crystal & symmetry & theory & magnetic moment [Bohr magnetons per atom] \\
\hline
TiZrVTe6 & Cm & r2SCAN+rVV10 & 0.2 \\